Calculated properties

We ran GGA-PBE on ordered Ta₀.₄Nb₀.₆N [No. 5] and found that its lowest optical phonon at the zone centre (negative if imaginary) is 195.1 cm⁻¹.
We ran GGA-PBE on ZrTi₂N₃ [No. 71] and found that its lowest optical phonon at the zone centre (negative if imaginary) is 180.9 cm⁻¹.
We ran MACE-MPA-0 (machine-learned potential) on ordered Si₂.₅Ge₁.₅C [No. 8] and found that its lowest optical phonon at the zone centre (negative if imaginary) is 88.06 cm⁻¹.
When CrSnO4 [Cmmm] is calculated with GGA-PBEsol, the lowest optical phonon at the zone centre (negative if imaginary) is 120.6 cm⁻¹.
We ran PET-OMat-S (machine-learned potential) on TiTaC [P3m1] and found that its lowest optical phonon at the zone centre (negative if imaginary) is 189.8 cm⁻¹.
We ran GGA-PBE on Ti3CoPd2Ge3 [Amm2] and found that its lowest optical phonon at the zone centre (negative if imaginary) is 53.64 cm⁻¹.
We ran MACE-MPA-0 (machine-learned potential) on TaSiC2 [P63mc] and found that its lowest optical phonon at the zone centre (negative if imaginary) is 52.45 cm⁻¹.
We ran GGA-PBE on HfTiSi4 [P2/c] and found that its lowest optical phonon at the zone centre (negative if imaginary) is 125.3 cm⁻¹.
When HfNF [No. 2] is calculated with PET-MAD-S 1.6 (machine-learned potential), the lowest optical phonon at the zone centre (negative if imaginary) is 108.7 cm⁻¹.
We ran PET-MAD-S 1.6 (machine-learned potential) on ordered Sn₀.₅Ge₀.₅Se₀.₅Te₀.₅ [No. 160] (remark: doubtful: it relaxed to a cell whose proportions differ from the given one's by over 8%) and found that its lowest optical phonon at the zone centre (negative if imaginary) is 50.15 cm⁻¹.
We ran DFT-LDA on In2PSb [P3m1] and found that its lowest optical phonon at the zone centre (negative if imaginary) is 32.15 cm⁻¹.
When RuFe₂Ni [No. 123] is calculated with GGA-PBE, the lowest optical phonon at the zone centre (negative if imaginary) is 142.1 cm⁻¹.
When PdNiSi₂ [No. 11] is calculated with MACE-MPA-0 (machine-learned potential), the lowest optical phonon at the zone centre (negative if imaginary) is 105.9 cm⁻¹.
When Al₄SiO₈ [No. 12] is calculated with GGA-PBEsol, the lowest optical phonon at the zone centre (negative if imaginary) is 174.5 cm⁻¹.
We ran GGA-PBE on SrZnAlSi₂ [No. 156] and found that its lowest optical phonon at the zone centre (negative if imaginary) is 77.78 cm⁻¹.
We ran GGA-PBE on ordered In₀.₆Al₀.₄P₀.₂As₀.₈ [No. 160] and found that its lowest optical phonon at the zone centre (negative if imaginary) is 33.46 cm⁻¹.
We ran SevenNet-0 (machine-learned potential) on Al₄GeO₈ [No. 12] and found that its lowest optical phonon at the zone centre (negative if imaginary) is 153.6 cm⁻¹.
When Mn₂Fe₃ [No. 71] is calculated with MEAM (force field), the lowest optical phonon at the zone centre (negative if imaginary) is 73.70 cm⁻¹.
We ran GGA-PBE on ordered Sc₀.₈In₀.₂N [No. 71] and found that its lowest optical phonon at the zone centre (negative if imaginary) is 112.8 cm⁻¹.
When ZrPtSi₂ [No. 26] is calculated with GGA-PBEsol, the lowest optical phonon at the zone centre (negative if imaginary) is -39.53 cm⁻¹.
When In2BiTe3 [P-3m1] is calculated with MACE-MPA-0 (machine-learned potential), the lowest optical phonon at the zone centre (negative if imaginary) is 32.16 cm⁻¹.
When B4N3P [P3m1] is calculated with PET-MAD-S 1.6 (machine-learned potential), the lowest optical phonon at the zone centre (negative if imaginary) is 230.8 cm⁻¹.
We ran PET-OMat-S (machine-learned potential) on TiRhCoAl [No. 99] and found that its lowest optical phonon at the zone centre (negative if imaginary) is 149.6 cm⁻¹.
We ran EAM (force field) on Fe₃Co₂Al [No. 123] and found that its lowest optical phonon at the zone centre (negative if imaginary) is 126.3 cm⁻¹.
When Fe₅Ni [No. 65] is calculated with EAM (force field), the lowest optical phonon at the zone centre (negative if imaginary) is 28.46 cm⁻¹.
We ran DFT-LDA on ordered Sn₀.₅Ge₀.₅SSe [No. 12] and found that its lowest optical phonon at the zone centre (negative if imaginary) is 73.92 cm⁻¹.
When HfTa₂C₃ [No. 71] is calculated with PET-MAD-S 1.6 (machine-learned potential), the lowest optical phonon at the zone centre (negative if imaginary) is 98.13 cm⁻¹.
When ordered Ta₀.₅Nb₀.₅P [No. 44] is calculated with GGA-PBE, the lowest optical phonon at the zone centre (negative if imaginary) is 157.3 cm⁻¹.
We ran PET-OMAD-S+D3(BJ) (machine-learned potential) on AgInI4 [P2/m] and found that its lowest optical phonon at the zone centre (negative if imaginary) is 38.43 cm⁻¹.
We ran PBE+D3(BJ) on ordered InSe₀.₅S₀.₅ [No. 160] and found that its lowest optical phonon at the zone centre (negative if imaginary) is 41.70 cm⁻¹.
When Sn₂Si₃CGe₄ [No. 8] is calculated with GGA-PBE, the lowest optical phonon at the zone centre (negative if imaginary) is 43.42 cm⁻¹.
We ran GGA-PBEsol on HfTi₂N₃ [No. 139] and found that its lowest optical phonon at the zone centre (negative if imaginary) is 162.6 cm⁻¹.